Calculated properties

We ran r2SCAN+rVV10 on Ac2Ge2Te [R-3m] and found that its V/N is 31 Å³ per atom.
When Zr3Tc2Zn [P4/mmm] is calculated with r2SCAN, the V/N is 18 Å³ per atom.